formula & space group & case & experiment & functional & remark & electron effective mass m* [mₑ] \\
\hline
elpasolite Cs₂NaScCl₆ & - & -1% biaxial strain in the (001) plane & - & PBEsol & doubtful: the result may have an error that comes from the set-up or the analysis & 2.62 \\
fcc Xe & Fm-3m & - & - & mTASK & - & 0.43 \\
C₅H₈N₄O₄ & Cc & at 6 GPa & - & rVV10 & doubtful: two programs disagree under rVV10 & 3.46 \\
MgCd₂HgS₄ & I4̄2m & -0.8% uniaxial strain along [100] & - & revTPSS & - & 0.16 \\
Li₂ReBr₆ & P3̄1m & - & - & r2SCAN & not the ground state; doubtful & 2.30 \\
NaCd₂GaO₄ & I4̄2m & - & - & HSE06 & - & 0.27 \\
SiC2N4 & Pn-3m & +2% biaxial strain in the (001) plane & - & PBEsol & doubtful & 0.80 \\
Ag₃CuS₂ & I4₁/a & -0.8% biaxial strain in the (001) plane & - & r2SCAN & - & 0.47 \\
LaYAl₂O₆ & Imm2 & at 6 GPa & - & PBEsol & - & 0.75 \\
tetragonal perovskite PbTiO₃ & - & - & - & r2SCAN & doubtful & 0.99 \\
Cs2PdF3Cl & Amm2 & - & - & r2SCAN & doubtful & 2.48 \\
AgSbS₂ & Pnma & +0.5% biaxial strain in the (010) plane & - & PBEsol & doubtful & 0.33 \\
NaCN & Cc & at 0.5 GPa & - & optPBE-vdW & - & 0.98 \\
C5H6N2O5 & P-1 & at 3 GPa & - & rVV10 & - & 3.17 \\
Na2Li2MgZnTe4 & Cm & - & - & r2SCAN & - & 0.20 \\
bromoform (CHBr₃) & P6₃ & - & - & r2SCAN & doubtful & 1.97 \\
ScBiO₃ & Cc & -0.75% uniaxial strain along [001] & - & r2SCAN & - & 0.50 \\
Mg2PbCl6 & P-31m & - & - & GLLB-SC & - & 0.97 \\
Na₂MgSnS₄ & I4̄2m & - & - & BLYP+D3 & - & 0.33 \\
wurtzite MgTe & P6₃mc & -4.5% uniaxial strain along [11-20], other dimensions held & - & r2SCAN & - & 0.20 \\
Mg₃STe₂ & Imm2 & - & - & r2SCAN & - & 0.23 \\
36H-SiC & - & +3% uniaxial strain along [0001] & unstrained SiC (α, wurtzite, P63mc): electron mass 0.6 m_e & PBEsol & - & 0.55 \\
C₂H₆Hg & P2₁/c & at 0.5 GPa & - & LDA & doubtful & 1.57 \\
C₄H₈N₃O₄P & P1 & - & - & LDA & doubtful & 5.11 \\